Simulation summary

Compound	Symmetry	System	Functional	Electric quadrupole coupling constant of strontium-87 [MHz]	Spin density integrated over the atom's Voronoi cell [electrons]
monoclinic HfO2	P21/c	Sr on Hf's site next to Zr on Hf's site, charge -1, spin 1/2, about C1 symmetry, nucleus: Sr with 7 O at 2.28 to 2.48 Å, part of the defect, 2.37 Å from the atom with the most spin	PBEsol on HSE06 geometries	73.9	0.018